First-principles data

At the r2SCAN+rVV10 level, the short-circuited WSi2/o-ZrO2/WSi2 heterostructure (polar Pca2_1 phase, Si-terminated electrodes, all layers (001)-oriented) (8 cation planes thick, tetragonal WSi2 strained to fit the film, abrupt single-domain model, polarization counted from cubic fluorite, polarized from bottom to top, with one O moved from the film's outermost layer into the electrode at the bottom interface, one per 53 Å², neutral cell, planes counted from the interface that the polarization points away from) (remark: not checked against measurements) shows an out-of-plane polar cation-anion offset in cation plane 2 of 0.33 Å, an out-of-plane polar cation-anion offset in cation plane 3 of 0.34 Å, an out-of-plane polar cation-anion offset in cation plane 4 of 0.34 Å, an out-of-plane polar cation-anion offset in cation plane 5 of 0.35 Å, an out-of-plane polar cation-anion offset in cation plane 6 of 0.36 Å and an out-of-plane polar cation-anion offset in cation plane 7 of 0.37 Å. According to r2SCAN+rVV10, a TiC/Hf0.5Zr0.5O2/TiC capacitor (polar Pca2_1 (001) film, (110) electrodes, short-circuited) (8 cation planes thick, ordered alloy, rock-salt TiC strained to fit the film, single domain, polarization counted from cubic fluorite, planes counted from the interface that the polarization points away from) (remark: not checked against measurements; an electrode reconstructed; an interface reacted) has an out-of-plane polar cation-anion offset in cation plane 2 of 0.31 Å, an out-of-plane polar cation-anion offset in cation plane 3 of 0.26 Å, an out-of-plane polar cation-anion offset in cation plane 4 of 0.26 Å, an out-of-plane polar cation-anion offset in cation plane 5 of 0.26 Å, an out-of-plane polar cation-anion offset in cation plane 6 of 0.25 Å and an out-of-plane polar cation-anion offset in cation plane 7 of 0.25 Å. According to r2SCAN+rVV10, a shorted capacitor of polar (Pca21) Hf0.5Zr0.5O2 (001) between Si-ended CoSi2(001) electrodes (8 cation planes thick, ordered alloy, fluorite-type CoSi2 strained to fit the film, abrupt single-domain model, polarization counted from cubic fluorite, with 1/2 O added for each outermost cation at its top interface, polarized toward the top interface, planes counted from the interface that the polarization points away from) (remark: not checked against measurements; the electrode is strained by up to 5.1%) has an out-of-plane polar cation-anion offset in cation plane 2 of 0.27 Å, an out-of-plane polar cation-anion offset in cation plane 3 of 0.27 Å, an out-of-plane polar cation-anion offset in cation plane 4 of 0.27 Å, an out-of-plane polar cation-anion offset in cation plane 5 of 0.27 Å, an out-of-plane polar cation-anion offset in cation plane 6 of 0.27 Å and an out-of-plane polar cation-anion offset in cation plane 7 of 0.26 Å. According to r2SCAN+rVV10, (001)-oriented polar orthorhombic HfO2 (space group Pca2_1) between short-circuited (110)-oriented platinum electrodes (8 cation planes thick, fcc Pt strained to fit the film, abrupt single-domain model, polarization counted from cubic fluorite, polarized from bottom to top, with one O moved from the film's outermost layer into the electrode at the top interface, one per 79 Å², neutral cell, planes counted from the interface that the polarization points away from) (remark: not checked against measurements; the electrode is strained by up to 6.2%; an electrode reconstructed; the defect may be spread over several sites) has an out-of-plane polar cation-anion offset in cation plane 2 of 0.30 Å, an out-of-plane polar cation-anion offset in cation plane 3 of 0.31 Å, an out-of-plane polar cation-anion offset in cation plane 4 of 0.31 Å, an out-of-plane polar cation-anion offset in cation plane 5 of 0.31 Å, an out-of-plane polar cation-anion offset in cation plane 6 of 0.32 Å and an out-of-plane polar cation-anion offset in cation plane 7 of 0.34 Å. At the r2SCAN+rVV10 level, (001)-oriented polar orthorhombic Hf0.5Zr0.5O2 (space group Pca2_1) between short-circuited (111)-oriented gold electrodes (8 cation planes thick, ordered alloy, fcc Au strained to fit the film, abrupt single-domain model, polarization counted from cubic fluorite, polarized from bottom to top, with one O moved from the film's outermost layer into the electrode at the bottom interface, one per 79 Å², neutral cell, planes counted from the interface that the polarization points away from) (remark: not checked against measurements; an electrode reconstructed) shows an out-of-plane polar cation-anion offset in cation plane 2 of 0.42 Å, an out-of-plane polar cation-anion offset in cation plane 3 of 0.38 Å, an out-of-plane polar cation-anion offset in cation plane 4 of 0.35 Å, an out-of-plane polar cation-anion offset in cation plane 5 of 0.36 Å, an out-of-plane polar cation-anion offset in cation plane 6 of 0.37 Å and an out-of-plane polar cation-anion offset in cation plane 7 of 0.40 Å.